At the harmonic transition-state theory on r2SCAN+rVV10//rev-vdW-DF2 level, Rh(acac)(CO)₂(ads) → Rh(CH₃C(O)CHC(CH₂)O)(CO)₂(ads) + H(ads) on Rh(211) at a preadsorbed NH coverage of 7.9 nm⁻² (1.78 nm² cell, acac: acetylacetonate) (remark: the same calculation in rev-vdW-DF2 missed its lab check on clean surfaces' barriers; the slab's lower magnetic state isn't used; may be too fast, as any rise to the separated fragments isn't counted) shows a decadic logarithm of the forward rate coefficient in s⁻¹ at 200 °C of -1.3, a decadic logarithm of the forward rate coefficient in s⁻¹ at 300 °C of 1.1, a decadic logarithm of the forward rate coefficient in s⁻¹ at 400 °C of 2.7 and a decadic logarithm of the reactive sticking coefficient at 300 °C in the absence of blocking by the layer of 0.0.
At the LDA on r2SCAN+rVV10 geometries level, the Ir(001)/Pca2_1-Hf₀.₅Zr₀.₅O₂(001)/Ir(001) junction in short circuit (8 cation layers thick, ordered alloy, fcc Ir strained to match the film, abrupt interfaces, single domain, polarization relative to cubic fluorite) (remark: the same calculation in HSE06 missed its lab check; the electrode is strained by up to 7.4%; an electrode reconstructed) shows a Φ_n (P pointing away from the interface) of 1.79 eV, a conduction-band offset from the electrode Fermi level (P toward the interface) of 2.57 eV, a hole barrier Φ_h at the interface with negative bound polarization charge of 2.19 eV and a hole SBH at the interface on the head side of the polarization vector of 1.42 eV.
At the HSE06 ΔSCF on r2SCAN+rVV10 geometries level, a Cl atom (in a molecule with no bond to the surface; bonded to Hf; one of 2 alike) of intact adsorbed HfCp2Cl2 on α-cristobalite SiO₂ (101) with silanol number α_OH = 4.9 nm⁻² (single silanols) (adsorbed at an areal density of 0.61/nm²) (remark: not checked against measurements) shows a core-level Cl 2p3/2 binding-energy shift (relative to Cl bonded to Hf in gaseous HfCp2Cl2) of 0.07 eV.
According to DFT (PBEsol), an interstitial Ti atom in cubic BAs [F4̄3m, No. 216] (lowest-energy structure on the migration pathway) (remark: not checked against measurements) has a lowest principal value of the force dipole tensor at defect charge q = 0 (positive when it dilates the crystal) of 11.7 eV, an intermediate principal elastic dipole component, charge 0 (sign convention: positive = expansive) of 13.8 eV and an elastic dipole tensor, max. principal value (q = 0, > 0 for expansion) of 13.8 eV.
According to hybrid DFT (HSE06), the Cd–Sc complex (Cd_Ga–Sc_Ga) in wurtzite GaN (charge 0, spin 1/2, about Cs symmetry, nucleus: Sc with 4 N at 2.04 to 2.07 Å, part of the defect, 5.2 Å from the atom with the most spin) (remark: not checked against measurements) has an e²qQ/h of ⁴⁵Sc of -8.53 MHz and an EFG asymmetry parameter η of 0.54.
According to DFT (r2SCAN), P segregated to a substitutional site at the Σ5 (210)[001] STGB in fcc Cu (0.14 nm² of GB area per P atom, stretched perpendicular to the GB plane at 0 K, in-plane lattice parameters fixed, bicrystal of 30 sites, 3.6 Å minimum width, GBs 12 Å apart, strain measured from the undoped bicrystal length, tension taken as positive) (remark: not fully relaxed) has a tensile stress at 21% strain of 9.6 GPa.
At the PBEsol on HSE06 geometries level, a Si vacancy (charge +2; 2.2 Å into the 4H-SiC from the interface; nearest its centre are C at 0.5 Å, C at 1.6 Å and C at 1.6 Å) in a stack of SiO₂ on (112̄0)-oriented SiC (4H polytype) (remark: atoms' shifts narrowly missed their lab check; one small model of the interface; includes a wider rearrangement of the stack; atoms move off their sites) shows an initial-state ΔBE(Si 2p) due to the defect (single atom, 3rd highest ΔBE of 3 site types 3.0 Å from defect center) of 1.02 eV, a defect-induced Si 2p core-level binding energy shift (initial-state approximation, single atom at 3.0 Å from the defect centre, 2nd highest in value of 3 groups there) of 1.09 eV, a defect-induced Si 2p core-level binding energy shift (initial-state approximation, single atom at 3.0 Å from the defect centre, highest-valued of 3 groups there) of 1.68 eV, a defect-induced initial-state Si 2p binding-energy shift averaged over 3 atoms 3.1 Å from the defect center (lower-valued of 2 site types at that distance) of 0.92 eV, a defect-induced ΔE_B(Si 2p) (initial state, averaged over 2 atoms 3.1 Å from the defect center, higher of 2 distinct values there) of 0.99 eV and an initial-state contribution to the defect-induced Si 2p binding-energy shift ΔE_B of an individual atom 3.2 Å from the defect center (algebraically lower of 2 distinct shifts at that distance) of 0.97 eV.
At the level of a mean-field microkinetic model on RPBE//rev-vdW-DF2 (worse than guessing on published processes), thermal Ru ALD on Ru(101̄1) using Ru(C₆H₆)(chd) followed by CH₃OH (doses: 10 Pa for 2 s then 100 Pa for 10 s, with 5 s purges, chd: 1,3-cyclohexadiene) (remark: this model missed its lab check; the model has no sink for the precursor's carbon, so any that stays limits growth; no growth of Ru; that may be false, as this functional puts deposition too far uphill) shows a net areal density of Ru atoms added per cycle at 100 °C of 0.00 atoms/nm², a net areal density of Ru atoms added per cycle at 200 °C of 0.00 atoms/nm², a net areal density of Ru atoms added per cycle at 300 °C of 0.00 atoms/nm² and a net areal density of Ru atoms added per cycle at 400 °C of 0.00 atoms/nm².
According to LC-ωPBE-D3(BJ)/SMD//B3LYP-D4, the aqueous oxidation of the Si-Si bond of SiF2-Si on an edge of a ten-atom cage cut from silicon and capped with H, as on a (100) face (a cluster model of silicon) by H2O2 with F⁻ (3 further explicit waters, etchant at 1 mol/L, its parts already together, an alternative to the lowest path found, multistep oxidation) (remark: this method missed its lab check; the vibrations don't confirm a saddle) has a largest free energy barrier at 25 °C measured from the reactants or any preceding minimum of 93.8 kJ mol⁻¹.
According to HSE06-D3(BJ)//r2SCAN+rVV10, the reaction O-H* + Zr(MeCp)2Me(OMe) → O-Zr(MeCp)2Me* + MeOH (first ligand exchange) on hydroxylated monoclinic ZrO₂(1̄11) surface bearing 4.5 bridging OH per nm² (cell area 1.33 nm²) (remark: not checked against measurements; includes a rearrangement of the surface) has an initial-state adsorption energy ΔE_ads (negative if energetically favourable) of -2.05 eV.
According to hybrid DFT (HSE06), a near-interface oxygen interstitial in HfO₂/SiO₂/strained Si₀.₇₅Ge₀.₂₅(001) (lattice-matched in plane to Si) (0.0 Å into the Si0.75Ge0.25 from interface 1, the upper (001) face of Si0.75Ge0.25 against SiO2, bonded to 2 Si at charge 0, bonded to 2 Si at charge -2) (remark: one site in one model; one charge is only metastable; its rebonding leaves an atom further out short of a bond; the defect moves or rebonds away from this site; not converged with the cell's size; this method missed its lab check; includes rebonding) has a defect transition level above the valence band of Si₀.₇₅Ge₀.₂₅ for charge -1 → 0, without lattice relaxation after the transition of 0.44 eV, a reorganisation energy released in charge state 0 after vertical charge transition from -1 of 2.57 eV and a mass-weighted distortion ΔQ (0/-1) of 14.7 amu^½ Å.
At the LAK on r2SCAN geometries level, an O atom (neighbours Ga at 1.85 Å (which has 2 O), Ga at 1.90 Å (5 O), Ga at 1.95 Å (6 O); 2.85 Å from the defect) at an O vacancy holding one H (charge 0; as H on metal; the missing O was bonded to 3 Ga; nearest metals Ga at 1.9 Å, Ga at 2.2 Å, Ga at 2.3 Å, Ga at 3.0 Å and Ga at 3.5 Å) in a-Ga₂O₃ (remark: not checked against measurements; a learned potential made the glass; this form is never the stable one in HSE06) shows a contact hyperfine parameter for O-17 of -95.0 MHz, an oxygen-17 principal hyperfine parameter A of smallest magnitude of -81.0 MHz, a principal ¹⁷O HFCC (middle in magnitude) of -81.0 MHz and a largest-magnitude ¹⁷O A-tensor principal component of -123 MHz.
According to DFT (r2SCAN), a Ga atom (with a share of the trapped electrons; neighbours O at 1.89, 2.05 and 2.08 Å; H at 2.08 Å; nearest metal Ga at 2.77 Å; 1.44 Å from the defect) at an O vacancy holding one H (charge -1; as H on metal; the missing O was bonded to 4 Ga; nearest metals Ga at 1.4 Å, Ga at 1.8 Å, Ga at 2.3 Å, Ga at 2.5 Å and Ga at 3.3 Å) in amorphous In-Ga oxide (In:Ga = 1:5) (remark: such values missed their lab check; a learned potential made the glass; it may ionize in a larger cell; metals trap two of the electrons, and in HSE06 such forms are almost never as stable as charge +1) has a C_Q(⁷¹Ga) of -27.9 MHz and an EFG asymmetry parameter η of 0.78.
According to RPBE//rev-vdW-DF2, AlH(CH₃)₂* → Al(CH₃)₂* + H* on Al/Ni-terminated NiAl(110) with 3.7 Cp/nm² preadsorbed (supercell area of 1.64 nm²) (remark: the layer rearranges into a higher form than its reference, and a lower one may exist; any barrier to entering the layer is left out) has an apparent activation energy relative to the gas-phase reactant of -0.04 eV.
At the r2SCAN-D4/SMD//B3LYP-D4 level, the aqueous Ge(OH)₃-OSiH₃ + HF reaction (Ge–O cleavage, SiGe oxide cluster model) (1 further explicit water, etchant at 1 mol/L, associative path) (remark: this method missed its lab check) shows a largest free energy barrier at 25 °C measured from the reactants or any preceding minimum of 35.2 kJ mol⁻¹ and a decadic logarithm of the Eyring–Polanyi rate per bond in s⁻¹ at 25 °C with etchant at 1 mol dm⁻³ of 6.6.
At the B3LYP-D4/C-PCM with 12 explicit outer waters level, aqueous-phase [Ta(C₆H₁₀NO₄)(OH)₂(H₂O)] (pentagonal bipyramidal, singlet, ligand bound by 2 alcohol O, 1 amine N and 1 carboxyl O; ligand, in any protonation state: bicinate) shows a mean Ta–O bond length (alcohol O of the ligand) of 1.988 angstrom, an average Ta–O(carboxyl) bond length of 2.142 angstrom, an average distance from tantalum to the coordinated amino nitrogen of 2.400 angstrom, a mean bond length ⟨Ta–OH⟩ of 1.981 angstrom, a Ta–water bond distance (avg.) of 2.201 angstrom and a number of hydrogen bonds accepted from the solute by outer-shell water molecules of 4.
According to DFT (r2SCAN), Ru substituted for Si at the (131) twin boundary in TiSi₂ (C54 structure) (1.37 solute atoms per nm², axes named a < b < c) has a closest Ru-Si approach of 2.41 angstrom, a closest Ru-Ti approach of 2.53 angstrom, a ruthenium solute charge by Bader partitioning of -1.04 e and a dilation normal to the GB plane relative to the clean GB of -0.02 angstrom.
According to HISS, oxygen at an interstitial site near the junction of orthorhombic-phase Hf₀.₅Zr₀.₅O₂(100) and amorphous SiO₂ (1.0 Å inside a-SiO₂ from interface 2, coordinated by 1 O (q = +2) or by 1 Hf and 1 Si (q = -2)) (remark: one site in one model; includes a wider rearrangement of the stack; the defect moves or rebonds away from this site; its depth differs with its charge; the same calculation in HSE06 missed its lab check) has an effective U for charge state +1 of 0.40 eV, an effective U for charge state 0 of -0.31 eV and an effective U for charge state -1 of -1.09 eV.
According to rev-vdW-DF2, CH₃CCHC(CH₃)O adsorbed on Al/Cu-terminated θ-CuAl₂(101) (remark: the surface itself rearranges) has a q_Bader(ads) of -2.35 e, a Δφ on adsorption at 1.41 nm² per adsorbate of -0.50 eV and a highest harmonic wavenumber of the adsorbate of 2998 cm-1.
According to DFT (r2SCAN), a Cd dopant on a Ca site in CaF₂ [Fm3̄m, No. 225] has a distance between Cd and its nearest neighbor F in the -2 charge state of 2.76 angstrom and a Cd dopant offset from the lattice site at q = -2 of 0.06 angstrom.
According to binary-encounter-Bethe (BEB) theory on G0W0 levels//ωB97X-D3(BJ), gaseous CrO2Me2 (name: dimethyldioxochromium) (remark: not checked against measurements) has a total electron-impact ionization cross section at 12 eV of 0.144 Å², a total electron-impact ionization cross section at 15 eV of 1.14 Å², a total electron-impact ionization cross section at 20 eV of 3.88 Å², a total electron-impact ionization cross section at 30 eV of 7.85 Å², a total electron-impact ionization cross section at 50 eV of 11.5 Å² and a total electron-impact ionization cross section at 70 eV of 12.6 Å².
According to hybrid DFT (HSE06), the Ga–vacancy complex (Ga_Al–V_Al) in alpha-Al₂O₃ [R3̄c, No. 167] (charge -1, spin 1, about C1 symmetry, nucleus: O with 3 Al at 1.87 to 1.99 Å, with the most spin) has a site-projected net spin of p character (PAW sphere) of 0.655 electrons.
According to hybrid DFT (HSE06), Cr on Al's site in rhombohedral LaAlO3 [R-3c] (in its lowest form at each charge) (remark: rough, as the host's stress is far from linear; the supercell may bias an open shell's anisotropy; not checked against measurements) has a lowest of the three principal elastic dipole components, charge +2, Fermi level pinned to the VBM (positive = lattice dilation) of 0.4 eV, a P_2 (principal elastic dipole components ordered P_1 ≤ P_2 ≤ P_3, positive = expansive), q = +2, E_F = E_VBM of 1.9 eV and a P_1 in the +2 charge state for E_F = E_v (elastic dipole principal values ordered P_1 ≥ P_2 ≥ P_3, positive for dilatation of the crystal) of 2.9 eV.
According to DFT (PBEsol), the polar Pca2₁ phase of Hf₀.₅Zr₀.₅O₂ with 3.12 cat.% Si and 3.12 cat.% Ce (zero stress, single Hf₁₅Zr₁₅SiCeO₆₄ SQS, homogeneous polarization switching via the tetragonal phase) (remark: not checked against measurements; the tetragonal structure is distorted) has a polarization reversal barrier of 34.0 meV per formula unit, an energy of the switched state relative to the initial state, with the dopant sites unchanged of -4.7 meV per formula unit and a P_sp (half the switching charge along c) of 49.1 μC/cm².